When AlPS2Se2 [P1] is calculated with PBEsol (remark: doubtful), the hole eff. mass (directional harmonic avg.) is 0.813 m0.